DFT results

At the r²SCAN+D4 level, BaZnP2O7 [No. 2] shows a computed smallest direct gap of 5.32 eV.
According to PBE0, α-Fe2O3 has a computed smallest direct gap of 4.21 eV. In experiments on it, the smallest direct gap is 2.58 eV (corundum, photoelectrochemical spectral response).
According to DD-RSH-CAM with spin-orbit coupling, K3Ta2AsS11 [Cc] (on the r2SCAN structure) has a computed smallest direct gap of 3.54 eV. In experiments on it, the optical gap is 2.21 eV (powder, electronic absorption spectroscopy).
At the G₀W₀@PBE level, TlSe-type TlInSe2 (using the r2SCAN-rVV10 relaxed structure) shows a computed smallest direct gap of 1.36 eV. As measured, it has a smallest direct gap of 1.36 eV (TlSe type, single crystal, forbidden direct transition, extrapolated to zero pressure, optical absorption).